With r2SCAN, we obtain for Mn2O6SnZn (space group R3, No. 146) (spin-polarized, FM) a lattice constant a of 5.158 Å, a lattice constant c of 14.02 Å, a density of 6.015 g/cm³ and a mean distance to the nearest neighbour of 1.973 Å. With r2SCAN, we obtain for CdI3 (space group C2) (remark: doubtful: two programs disagree under PBEsol) an extinction coefficient at 589 nm of 0.004. Calculations on MoSe3Te3Zr2 (space group P3m1, No. 156) with r²SCAN+rVV10 yield a density of states within about 0.2 eV of the Fermi level of 0.384 states/eV per atom. With PET-OMAD-S (machine-learned potential), we obtain for Bi2S2Te (space group I4/mmm, No. 139) a formation energy of -0.17 eV/atom. With LAK, we obtain for Al3La2Pt4Si (space group P-4m2, No. 115) a calculated band gap of 0.00 eV. With r2SCAN, we obtain for Gd2NiZn3 (space group Pmm2, No. 25) (+1.5% uniaxial strain parallel to [010]) a density of states within about 0.2 eV of the Fermi level of 0.667 states/eV per atom, a spin polarisation near the Fermi level of 13.23 % and a largest spin moment on one atom of 6.910 μB. Calculations on Fe3MnSe4 (space group P-42m, No. 111) with HSE06 (remark: doubtful) yield a formation energy of -0.71 eV/atom. With r2SCAN, we obtain for SnPbCd6Se6Te2 (space group Pm) a density of states within about 0.4 eV of the Fermi level of 0.114 states/eV per atom. Calculations on PtU (space group Cmcm, No. 63) (+3.6% (001) biaxial strain) with PBEsol (remark: doubtful: a label or description may not fit the structure that was computed) yield a net magnetic moment of 0.61 μB/atom. When unstrained PtU (CrB type, Cmcm) is measured, the saturation moment per atom is 0.1 μB (approximate, magnetization). With EV93, we obtain for BaCdSe4Ti (space group P21/m, No. 11) (+2% biaxial strain in (100), no Poisson relaxation) (remark: doubtful) a mean electron effective mass of 2.95 m_e. With PBEsol, we obtain for O12UY6 (space group R-3, No. 148) a volume of 13.8 Å³/atom. With SG4, we obtain for ordered Cs2Cd0.5Zn0.5Sn (space group C2/m, No. 12) a calculated smallest direct gap of 0.396 eV. With SOGGA, we obtain for Hf6C (space group P-31m) a volume of 19.4 Å³/atom. With HSE06, we obtain for NiO4V (space group Imma, No. 74) (-2.4% (001) biaxial strain) a net magnetic moment of 0.17 μB/atom. Calculations on ordered GeSe0.25Te0.75 (space group Cm, No. 8) (-3.6% biaxial strain in (001), no Poisson relaxation) with r2SCAN yield an energy relative to the unstrained cell of 19.77 meV/atom and a mean in-plane stress, positive in tension of -3.450 GPa. Calculations on SnU (space group Pm-3m, No. 221) with rVV10 yield a density of states within about 0.2 eV of the Fermi level of 2.280 states/eV per atom, a mean Fermi velocity of 1.551 10⁵ m/s, a spin polarisation near the Fermi level of 70.54 % and a largest spin moment on one atom of 2.670 μB.